DFT results

DFT-PBEsol gives RuCo6 (space group C2/m) (+1% biaxial strain in the (100) plane, other dimensions held) (remark: doubtful) a net spin moment of 1.37 μ_B/atom. r2SCAN+rVV10 predicts that Zr7W6O30 (space group #143) (in the Ti7W6O30 lattice) has a calculated band-gap energy of 0.00 eV. SCAN+rVV10 predicts that InTlF6 (space group #143) (remark: doubtful: it includes the strain energy of another functional's geometry) has an energy relative to the R-3 ordering of 0.048 meV/atom. TM gives PbCd3S4 (space group Pm) (+0.75% biaxial strain in the (001) plane) (remark: doubtful: it relaxed to a cell whose proportions differ from the given one's by over 8%) an average volume per atom of 26.1 Å³/atom. HSE12s gives GaAs5 (space group #9) (pressure: 4 GPa) a calculated band-gap energy of 0.00 eV. PBEsol+D3 gives CdIn4P4S (space group #160) (ε_biax = +2% in the (0001) plane) a calculated band-gap energy of 0.46 eV. DFT (LDA) predicts that TiVS2Se2 (space group #164) (remark: doubtful) has an E_f of -1.11 eV/atom. DFT-r2SCAN gives CaPbCu4O6 (space group #25) a density of states within about 0.4 eV of the Fermi energy of 0.299 states/eV per atom. DFT-PBEsol predicts that CeNF (space group #166) (in the ThNF lattice) has an incompressibility of 61 GPa. HSEsol predicts that Ag4Au5Cu (space group #10) has a density of states within about 0.2 eV of the Fermi energy of 0.201 states/eV per atom. rev-vdW-DF2 gives AlGeS3 (space group #162) an E_f of -0.77 eV/atom. HSE06+D3(BJ) predicts that C16H4F10N4 (space group P-1) (remark: doubtful) has a direction-averaged hole mass mh (harmonic mean) of 4.742 m0. RPA@r2SCAN predicts that AlB2N2As (space group #42) has an E_f of -0.53 eV/atom. PET-OMAD-S (machine-learned potential) gives Zr2MoSi2 (space group P4/mbm) (+5.4% shear strain between [110] and [001]) a ΔE vs. the undeformed cell of 17.77 meV/atom and a σ_shear of 6.434 GPa. PET-MAD-S 1.6 (machine-learned potential) gives LiAgIn2Se4 (space group #82) an average volume per atom of 27.1 Å³/atom. PET-OMat-S (machine-learned potential) gives KNiO6I (space group P312) (-1.2% uniaxial strain along [0001]) an average volume per atom of 14.8 Å³/atom. DFT-PBEsol predicts that FePd2Au (space group #123) (all spins aligned parallel) has a length of lattice vector a of 2.765 Å, a lattice parameter c of 7.581 Å, a density of 13.34 g/cm3 and a nearest-neighbor distance averaged over all atoms of 2.642 Å. DFT-PBEsol predicts that TiPdGe (space group #62) (ε_biax = -1.5% in the (100) plane) has a density of states within about 0.4 eV of the Fermi energy of 0.437 states/eV per atom, a ΔE vs. the undeformed cell of 6.520 meV/atom and a ⟨σ∥⟩ (tension positive) of -4.591 GPa. SOGGA11-X predicts that Mg3Hg2STe4 (space group #160) (+2% strain applied along the [1-100] axis) has a calculated Eg^dir of 2.848 eV. PET-OMat-S (machine-learned potential) gives CoPd2Ni6 (space group #12) a lowest optical-branch frequency at the BZ center (negative for an imaginary mode) of 130.0 cm-1. DFT (LDA) predicts that L12 Pd3Sn (space group #221) (ε_biax = +3% in the (111) plane) has a ΔE vs. the undeformed cell of 24.52 meV/atom and a ⟨σ∥⟩ (tension positive) of 7.872 GPa. DFT-HSE06 gives ZnAl2B6 (space group P6/mmm) (P6/mmm order with 42% unlike pairs) (remark: doubtful: it includes the strain energy of another functional's geometry) an E_f of 0.03 eV/atom. DFT-r2SCAN gives Zn2InP2 (space group #139) an average volume per atom of 19.7 Å³/atom. DFT-PBEsol gives V2PtPdGa2 (space group #187) (remark: not the ground state; doubtful) an incompressibility of 186 GPa.